Computed values

Task: estimate the MACE-MPA-0 (machine-learned potential) result for Cd6Zn2SSe7 [P3m1] (+1.5% (0001) biaxial strain).
Answer: energy relative to the unstrained structure 3.059 meV atom⁻¹ and ⟨σ_∥⟩ (tension positive) 1.148 GPa

Q: What does LDA give for WO3 [Pm-3m] (applied [001]–[110] shear of +6.75%)?
A: The energy relative to the unstrained structure is 13.30 meV atom⁻¹ and the τ_shear is 4.662 GPa.

Q: What does r²SCAN give for Ge [P43212] (+2.25% shear strain between [110] and [001])?
A: The energy relative to the unstrained structure is 1.866 meV atom⁻¹ and the τ_shear is 1.268 GPa.

Q: What does r²SCAN give for Al2PBi [I-42d] ([001] axis strained uniaxially by +1.5%)?
A: The energy relative to the unstrained structure is 1.189 meV atom⁻¹ and the uniaxial stress σ (positive in tension) is 1.013 GPa.

Task: estimate the PET-OMAD-S+D3(BJ) (machine-learned potential) result for InAl4As2Sb3 [Cm] (-1% uniaxial strain along [010]).
Answer: energy relative to the unstrained structure 0.581 meV atom⁻¹ and uniaxial stress σ (positive in tension) -0.702 GPa

Task: estimate the r2SCAN+rVV10 result for Ga3AlN4 [R3m] ([11-20] axis strained uniaxially by +0.8%).
Answer: energy relative to the unstrained structure 0.666 meV atom⁻¹ and uniaxial stress σ (positive in tension) 2.400 GPa

Q: What does LDA give for hexagonal CdSe ([11-20] axis strained uniaxially by +1.5%)?
A: The energy relative to the unstrained structure is 0.861 meV atom⁻¹ and the uniaxial stress σ (positive in tension) is 0.667 GPa.

Task: estimate the PET-MAD-S 1.6 (machine-learned potential) result for Cr3Si-type Mo3Sn ((110) plane strained biaxially by +1.6%, remaining dimensions unchanged).
Answer: energy relative to the unstrained structure 11.98 meV atom⁻¹ and ⟨σ_∥⟩ (tension positive) 7.079 GPa

Q: What does PBEsol give for MgCdZn3S5 [R3m] (-1% (0001) biaxial strain)?
A: The energy relative to the unstrained structure is 1.667 meV atom⁻¹ and the ⟨σ_∥⟩ (tension positive) is -1.290 GPa.

Q: What does MACE-MPA-0 (machine-learned potential) give for Si3GeSn2 [P3m1] (-1.5% (0001) biaxial strain)?
A: The energy relative to the unstrained structure is 4.314 meV atom⁻¹ and the ⟨σ_∥⟩ (tension positive) is -1.824 GPa.

Task: estimate the EAM (force field) result for D022 TaAl3 [I4/mmm] (applied [100]–[001] shear of +2.25%).
Answer: energy relative to the unstrained structure 0.888 meV atom⁻¹ and τ_shear 0.748 GPa

Task: estimate the MACE-MPA-0 (machine-learned potential) result for ScMoN3 [Ama2] (+3% biaxial strain in the (100) plane).
Answer: energy relative to the unstrained structure 9.699 meV atom⁻¹ and ⟨σ_∥⟩ (tension positive) 3.488 GPa